Calculated properties

tetragonal magnesium cadmium zinc telluride (MgCdZn2Te4) [No. 121] was studied in PBEsol+D3(BJ) (remark: doubtful: it includes the strain energy of another functional's geometry), where its formation energy equals -0.38 eV/atom.
Within DFT-LDA, tetragonal potassium magnesium antimonide (KMgSb) [No. 129] is found to have a formation energy of -0.64 eV/atom.
rhombohedral Zn6SeTe5 [No. 146] was studied in GGA-PBEsol, where its formation energy equals -0.43 eV/atom.
B2Al2NAs3 [C2] was studied in PET-OMat-S (machine-learned potential), where its formation energy equals -0.20 eV/atom.
Within LAK, trigonal tin lead telluride (Sn5PbTe6) [No. 162] is found to have a formation energy of -0.16 eV/atom.
hexagonal SnHf4C2As [No. 187] was studied in GGA-PBEsol, where its formation energy equals -0.95 eV/atom.
Within BLYP, WSi5C6 [C222] (remark: doubtful: it includes the strain energy of another functional's geometry) is found to have a formation energy of 0.06 eV/atom.
GaAl4BP6 [Cm] was studied in r²SCAN+D3(BJ) (remark: doubtful: it includes the strain energy of another functional's geometry), where its formation energy equals -0.53 eV/atom.
Within DFT-LDA, trigonal Al2Ga4PSb5 [No. 156] is found to have a formation energy of -0.13 eV/atom.
Within SevenNet-l3i5 (machine-learned potential), MgZn4S4Te [P1] is found to have a formation energy of -0.82 eV/atom.
rhombohedral SnGeSTe [No. 160] was studied in AM05 (remark: doubtful: it includes the strain energy of another functional's geometry), where its formation energy equals -0.21 eV/atom.
Within PET-OMAD-S (machine-learned potential), hexagonal Ti-Nb compound Ti5Nb [No. 189] is found to have a formation energy of 0.04 eV/atom.